dissociation of adsorbed WI4 into WI3* and I* on Si-terminated t-WSi2(112) (tetragonal) was studied in rev-vdW-DF2 (remark: the surface itself rearranges), where its W-I distance in the transition state (breaking bond) equals 3.39 Å, its magnitude of the transition state's imaginary frequency (rigid slab) equals 35 cm-1, its net Bader charge on the adsorbate in the transition state equals -0.88 e and its zero-point correction to the forward barrier equals 0.00 eV.